crystal  case  functional  remark  quadrupole coupling C_Q of ⁶⁷Zn [MHz]
amorphous oxide of In and Zn in the atomic ratio 1:1  Zn atom (bonded to 6 O at 2.05 to 2.25 Å), pristine, quenched model 6  HSE06 on r2SCAN geometries  such values missed their lab check; a learned potential made the glass  -7.4